Calculated properties

An O atom (bonded to 3 Ga at 1.87 to 1.88 Å) in Ga2O3 in the amorphous state (quenched, defect-free, sample ID 2) was studied in r²SCAN (remark: such values missed their lab check; a learned potential made the glass), where its nuclear quadrupole coupling constant C_Q of ¹⁷O equals 5.65 MHz and its η_Q equals 0.14. Within HSE06 on r2SCAN geometries, interstitial Mo diffusion in tetragonal TiTaN2 [I41/amd, no. 141] (ordered phase of the alloy) (remark: not checked against measurements; a hybrid on so coarse a k-mesh is unreliable in a metal) is found to have a migration energy along [100] of 1.61 eV.